We ran transition-state theory on optB88-vdW//r2SCAN+rVV10 (no better than guessing on published processes) on the initial uptake of bis(tert-butylimido)bis(dimethylamido)molybdenum after the inhibitor 3-hexyne (100 Pa; a full layer wherever it stays) on bare TiN(100) versus amorphous SiO2 with 4.1 OH per nm² (precursor at 10 Pa) (remark: r2SCAN+rVV10 missed its lab check on sticking probabilities; first steps on ideal surfaces, not a film's selectivity; one patch of a glass that a learned potential made; the limits are for a further step that takes 1 s or no time; the slab has a lower form; this approach missed its lab check on selectivity; uptake on SiO2 may be too high; uptake on TiN(100) is rough) and found that its lower-bound log₁₀ uptake-rate ratio, TiN(100)/SiO₂, at 350 °C is -24.6 and its upper-bound log10 uptake-rate ratio TiN(100)/SiO₂ at 350 °C is -22.4.